Simulation summary

Q: What does HSE give for the (001) surface of PtNi₂ in I4₁/amd, No. 141 (11.0 Å thick)?
A: The work function is 4.87 eV.